IrCu₇ in Pmmm
functional: PBEsol
N(E) within ~0.4 eV of EF: 0.481 states/eV per atom

Nb₃In in Pm3̄n, substitutional sodium on the indium site (Na_In), 1 in 8
functional: optB88-vdW
N(E) within ~0.4 eV of EF: 1.316 states/eV per atom

Ta2NbCN2 in Cm, neutral N vacancy (next to 4 Nb and 2 Ta), 36-atom cell
functional: r2SCAN+SOC
N(E) within ~0.4 eV of EF: 0.399 states/eV per atom

AgCu₁₉ in P1̄, neutral copper vacancy (V_Cu) (site 9 of 10), 40-atom cell
functional: PBEsol
N(E) within ~0.4 eV of EF: 0.300 states/eV per atom